Computed values

water-solvated [Co(C5H7O2)(OH)(H2O)2] complex, trigonal bipyramidal, quartet, ligand bound by 2 carbonyl O; ligand, in any protonation state: acetylacetonate
functional: ωB97M-V/SMD//B3LYP-D4 with no outer waters
lowest Wiberg bond order from Co to the ligand's carbonyl O: 0.21
highest Wiberg bond order from Co to the ligand's carbonyl O: 0.22
Co-OH bond order (Wiberg): 0.37
WBI_min(Co–OH2): 0.10
highest WBI among the Co–H2O bonds: 0.16